First-principles data

| crystal | symmetry | case | functional | result |
|---|---|---|---|---|
| trigonal SrSn$_2$Sb$_2$ | P$\bar{3}$m1 | - | r²SCAN+rVV10 | ΔE$_f$ -0.45 eV/atom |
| orthorhombic Mn$_2$PdAl$_2$B$_2$ | Cmmm | - | r2SCAN | mass per unit volume 6.32 g cm⁻³; energy above the convex hull of competing phases 23 meV atom⁻¹; atomization energy per atom 4.84 eV/atom; Fermi-level density of states 0.36 per eV per atom |
| KGa5N5H | P3m1 | temperature: 300 | Boltzmann equation in r²SCAN | isotropic average of the lattice thermal conductivity tensor at 300 K (Boltzmann transport, r2SCAN meta-GGA) 39.08 W/(m K); lowest directional κ$_L$ at 300 K (r2SCAN) 8.63 W/(m K); ratio of the largest to the smallest principal lattice thermal conductivity at 300 K calculated with r2SCAN 6.3; mean phonon Γ/ω (r2SCAN, 300 K) 0.5 %; wave-like tunneling fraction of the lattice thermal conductivity at 300 K from the Boltzmann transport equation with r2SCAN 0.32 % |
| YRuO4 | P21/c | - | HSE06 | calculated band gap E$_g$ 1.89 eV |
| Os4Al7Ge | P4mm | - | r2SCAN | √⟨v_F²⟩ 3.35 10⁵ m/s; intraband plasma frequency for a-axis polarisation 2.06 eV; ω$_p$,b 2.06 eV; plasma frequency ω$_p$ along c 3.45 eV |
| Ba4PtSb2 | I-42d | (100) surface | r²SCAN+rVV10 | surface energy γ 0.58 J/m2 |
| SnAs2 | Pbam | - | HSE06 | V/N 28.6 Å³ per atom |
| monoclinic CaAgI$_3$ | C2/m | - | r²SCAN with the gap of HSE06, with independent particles | k (film, λ = 193 nm) 0.94; Re(ñ) of the film at 193 nm 2.29 |
| orthorhombic V$_2$BC | Cmcm | - | r2SCAN | magnetization M 0.00 μ_B/atom |
| Li3Pd2H7 | I4/mmm | - | r2SCAN | ΔE$_f$ -0.30 eV/atom |
| 2H-tungsten sulfide selenide | - | - | r²SCAN+rVV10 | mass per unit volume 8.45 g cm⁻³; energy above the convex hull of competing phases 7 meV atom⁻¹; atomization energy per atom 5.48 eV/atom |
| tetragonal CaV$_2$O$_4$ | I4$_1$/a | - | r²SCAN+U | bulk modulus 105 GPa |
| orthorhombic CsLuGeO$_4$ | Pna2$_1$ | - | r²SCANh | V/N 20.7 Å³ per atom |
| Mg2TiB6 | Pbam | - | r2SCAN | V/N 9.7 Å³ per atom |
| wurtzite AlN | P63mc | (10-10) surface | r²SCAN+rVV10 | surface energy γ 2.62 J/m2 |
| Pb4La4Ti7O24 | P1 | (-111) surface | r2SCAN | surface energy γ 0.95 J/m2 |
| orthorhombic CuMnPt$_2$O$_6$ | Cmmm | temperature: 300 | Boltzmann equation in r²SCAN+U | average phonon linewidth-to-frequency ratio at 300 K from the Boltzmann transport equation with r2SCAN+U 1.69 %; relative contribution of phonon coherences to the lattice thermal conductivity at 300 K (BTE, r2SCAN+U) 1.06 % |
| tetragonal Ni$_4$Pd$_5$ | I4/mmm | - | r2SCAN | ΔE$_f$ 0.03 eV/atom |
| Cs4FeSbO6 | Amm2 | - | r²SCAN+U | magnetization M 0.00 μ_B/atom |
| monoclinic Ni$_{11}$O$_{18}$ | C2/m | - | r²SCAN+U | magnetization M 0.00 μ_B/atom |
| tetragonal ZnGeTeO$_6$ | P4$_2$nm | temperature: 300 | Boltzmann equation in r²SCAN | isotropic average of the lattice thermal conductivity tensor at 300 K (Boltzmann transport, r2SCAN meta-GGA) 15.52 W/(m K); lowest directional κ$_L$ at 300 K (r2SCAN) 15.0 W/(m K); ratio of maximum to minimum directional lattice thermal conductivity at 300 K from the Boltzmann transport equation with the r2SCAN functional 1.10; r2SCAN BTE mode-averaged phonon linewidth normalized by frequency at 300 K 1.20 %; wave-like tunneling fraction of the lattice thermal conductivity at 300 K from the Boltzmann transport equation with r2SCAN 2.85 % |
| tetragonal WTc | P4$_2$/mmc | - | r2SCAN | bulk modulus 315 GPa |
| orthorhombic ScGaAs$_2$ | Cmc2$_1$ | - | r2SCAN | elastic shear modulus 37 GPa; Young's modulus of elasticity 93 GPa |
| hexagonal Hf$_3$BeB$_5$ | P$\bar{6}$2m | - | r2SCAN | ΔE$_f$ -0.96 eV/atom |